Computed values

At the DFT (PBEsol) level, migration of the complex of substitutional Ge and a vacancy on Ru sites along the Σ3 (111) symmetric tilt grain boundary about [1-10] in CsCl-structured RuAl (remark: not checked against measurements) shows an energy of the defect at the boundary minus that of the same defect in bulk RuAl of -1.57 eV.